- MgKAs (P4/nmm, no. 129), (100)-oriented surface, thickness t = 11.4 Å: GGA-PBE valence band maximum below the vacuum level 3.6 eV
- ordered AlP0.5Sb0.5 (R3m, no. 160), (11-20)-oriented surface, thickness t = 12.4 Å: PBE+D3 valence band maximum below the vacuum level 4.8 eV
- platinum disulfide (P-3m1, no. 164), 2D sheet, number of layers: 1: HSEsol valence band maximum below the vacuum level 7.1 eV
- wurtzite cadmium selenide (P63mc, no. 186), (10-10)-oriented surface, thickness t = 11.4 Å: HSE06@PBE valence band maximum below the vacuum level 6.3 eV [lab value: CdSe (P63mc): ionisation energy 6.65 eV]
- α-quartz SiO2 (P3221), (0001) surface, 10.9 Å film: PW91 valence band maximum below the vacuum level 8.2 eV [lab value: SiO2 (amorphous): ionisation energy 9.4 eV]
- cubic diamond (carbon), (110)-oriented surface, 10.1 Å thick hydrogen-passivated film: HSE06@PBE valence band maximum below the vacuum level 3.6 eV
- GeS, sheet: HSEsol valence band maximum below the vacuum level 5.4 eV
- ordered Hf0.5Ti0.5O2 (P2/c, no. 13), (001)-oriented surface, thickness t = 7.7 Å: r²SCAN valence band maximum below the vacuum level 6.3 eV
- ScYN2 (P4/mmm, no. 123), (110)-oriented surface, thickness t = 7.0 Å: GGA-PBEsol valence band maximum below the vacuum level 3.2 eV
- indium monosulfide, point defect P_S in a sheet, doped with 25% phosphorus: r²SCAN (remark: doubtful) valence band maximum below the vacuum level 6.1 eV
- CuLiBr2 (Pmn21, no. 31), (100)-oriented surface, thickness t = 4.0 Å: DFT-LDA valence band maximum below the vacuum level 4.9 eV
- ZrO2 (P42/nmc), (100) surface, 3.6 Å film: GGA-PBE valence band maximum below the vacuum level 6.1 eV